Simulation summary

r2SCAN+rVV10 run on slab of Si(110) whose top-layer atoms are each capped with one H, etch step (*Si)SiH3 + *Si-H → *Si-*Si + SiH4(g) (SiH4 leaving, with a neighbour's H; once the site has reacted with 2 H2), lateral cell size: 1.25 nm² (remark: the saddle covers only part of the step) finished: Si-H distance at the transition state (a bond that the reaction forms) = 1.57 Å, Si-H distance at the transition state (a bond that the reaction breaks) = 1.74 Å, Si-Si distance at the transition state (a bond that the reaction breaks) = 4.47 Å